ditellurium chloride (C2/m) by r²SCAN+rVV10 → theoretical density 5.06 g cm⁻³, atomisation energy per atom 2.42 eV per atom; vs observed: Te2Cl (Pnma): density = 5.08 g/cm³ (single crystal, X-ray)
Ba2CaAs2 (P3m1) by r²SCAN+rVV10 → theoretical density 4.30 g cm⁻³, atomisation energy per atom 3.86 eV per atom